transition-state theory with Eckart tunneling on PW6B95-D3(BJ)//ωB97X-D3(BJ) gives Hf(N(CH3)2)4 + SiHCl3 → Hf(N(CH3)2)3(SiCl3) + HN(CH3)2 (silylation, gas phase) (remark: not checked against measurements) a log10 of the rate constant in cm³ molecule⁻¹ s⁻¹ (100 °C, high-pressure limit) of -21.1, a log10 of the rate constant in cm³ molecule⁻¹ s⁻¹ (200 °C, high-pressure limit) of -19.9, a log10 of the rate constant in cm³ molecule⁻¹ s⁻¹ (300 °C, high-pressure limit) of -19.1 and a log10 of the rate constant in cm³ molecule⁻¹ s⁻¹ (400 °C, high-pressure limit) of -18.5.
transition-state theory with Eckart tunneling on PBE0-D3(BJ)//ωB97X-D3(BJ) gives the gas-phase abstraction NbH3Cp2 + CH3 → NbH2Cp2 + CH4 (remark: not checked against measurements) a log10 of the rate constant in cm³ molecule⁻¹ s⁻¹ (100 °C, high-pressure limit) of -12.7, a log10 of the rate constant in cm³ molecule⁻¹ s⁻¹ (200 °C, high-pressure limit) of -12.6, a log10 of the rate constant in cm³ molecule⁻¹ s⁻¹ (300 °C, high-pressure limit) of -12.6 and a log10 of the rate constant in cm³ molecule⁻¹ s⁻¹ (400 °C, high-pressure limit) of -12.5.
transition-state theory with Eckart tunneling on PBE0-D3(BJ)//ωB97X-D3(BJ) gives the gas-phase protolysis HfI4 + H2O2 → Hf(OOH)I3 + HI (remark: the same calculation in ωB97M-V missed its lab check on rates) a log10 of the rate constant in cm³ molecule⁻¹ s⁻¹ (100 °C, high-pressure limit) of -14.9, a log10 of the rate constant in cm³ molecule⁻¹ s⁻¹ (200 °C, high-pressure limit) of -14.7, a log10 of the rate constant in cm³ molecule⁻¹ s⁻¹ (300 °C, high-pressure limit) of -14.5 and a log10 of the rate constant in cm³ molecule⁻¹ s⁻¹ (400 °C, high-pressure limit) of -14.4.
transition-state theory with Eckart tunneling on r²SCAN-D4//ωB97X-D3(BJ) predicts that gas-phase ligand exchange between TaI5 and GeH4 to form TaHI4 and GeH3I (remark: not checked against measurements) has a log10 of the rate constant in cm³ molecule⁻¹ s⁻¹ (100 °C, high-pressure limit) of -24.9, a log10 of the rate constant in cm³ molecule⁻¹ s⁻¹ (200 °C, high-pressure limit) of -22.4, a log10 of the rate constant in cm³ molecule⁻¹ s⁻¹ (300 °C, high-pressure limit) of -20.8 and a log10 of the rate constant in cm³ molecule⁻¹ s⁻¹ (400 °C, high-pressure limit) of -19.7.
transition-state theory with Eckart tunneling on CCSD(T)//ωB97X-D3(BJ) gives the gas-phase reaction WO(OH)2F2 + H2O → WO(OH)3F + HF (remark: the same calculation in ωB97M-V missed its lab check on rates; its basis overbinds saddles with such heavy atoms, so the barrier is probably too low) a log10 of the rate constant in cm³ molecule⁻¹ s⁻¹ (100 °C, high-pressure limit) of -14.8, a log10 of the rate constant in cm³ molecule⁻¹ s⁻¹ (200 °C, high-pressure limit) of -14.7, a log10 of the rate constant in cm³ molecule⁻¹ s⁻¹ (300 °C, high-pressure limit) of -14.6 and a log10 of the rate constant in cm³ molecule⁻¹ s⁻¹ (400 °C, high-pressure limit) of -14.5.
transition-state theory with Eckart tunneling on PBE0-D3(BJ)//ωB97X-D3(BJ) predicts that the gas-phase reaction GeH(NH2)3 + NH3 → Ge(NH2)4 + H2 (remark: the same calculation in ωB97M-V missed its lab check on rates) has a log10 of the rate constant in cm³ molecule⁻¹ s⁻¹ (100 °C, high-pressure limit) of -34.4, a log10 of the rate constant in cm³ molecule⁻¹ s⁻¹ (200 °C, high-pressure limit) of -30.2, a log10 of the rate constant in cm³ molecule⁻¹ s⁻¹ (300 °C, high-pressure limit) of -27.4 and a log10 of the rate constant in cm³ molecule⁻¹ s⁻¹ (400 °C, high-pressure limit) of -25.4.
transition-state theory with Eckart tunneling on r²SCAN-D4//ωB97X-D3(BJ) predicts that the gas-phase protolysis MnCp2 + HI → MnCpI + CpH (remark: the same calculation in ωB97M-V missed its lab check on rates; a ground state's spin is unsure) has a log10 of the rate constant in cm³ molecule⁻¹ s⁻¹ (100 °C, high-pressure limit) of -13.8, a log10 of the rate constant in cm³ molecule⁻¹ s⁻¹ (200 °C, high-pressure limit) of -13.6, a log10 of the rate constant in cm³ molecule⁻¹ s⁻¹ (300 °C, high-pressure limit) of -13.5 and a log10 of the rate constant in cm³ molecule⁻¹ s⁻¹ (400 °C, high-pressure limit) of -13.4.
transition-state theory with Eckart tunneling on ωB97M-V//ωB97X-D3(BJ) gives the gas-phase oxygen transfer Rh(C2H4)2(acac) + N2O → RhO(C2H4)2(acac) + N2 (acac: acetylacetonate) (remark: this method missed its lab check on rates; needs a change of spin, so may be far slower; a far lower saddle may exist) a log10 of the rate constant in cm³ molecule⁻¹ s⁻¹ (100 °C, triplet path, high-pressure limit) of -37.1, a log10 of the rate constant in cm³ molecule⁻¹ s⁻¹ (200 °C, triplet path, high-pressure limit) of -31.8, a log10 of the rate constant in cm³ molecule⁻¹ s⁻¹ (300 °C, triplet path, high-pressure limit) of -28.4 and a log10 of the rate constant in cm³ molecule⁻¹ s⁻¹ (400 °C, triplet path, high-pressure limit) of -25.9.